We ran r2SCAN+rVV10 on the reaction Ru(tmm)(CO)3 → C7H5O3Ru* + H* (by C-H scission; Ru(tmm)(CO)3 = tricarbonyl(trimethylenemethane)ruthenium) at a full inhibitor layer of butyltrihydroxysilane (bound by Si(nBu)(OH)3 → SiC4H11O3* + ½ H2; 5.1 per nm²), less one molecule per cell, on bare Ru(0001) (1.57 nm² cell) (remark: an unconfirmed saddle; the reference layer relaxed to a lower form) and found that its length of the reacting C–H bond in the transition-state structure is 1.49 Å, its length of the reacting H–Ru bond in the transition-state structure is 3.18 Å and its length of the reacting C–Ru bond in the transition-state structure is 2.21 Å.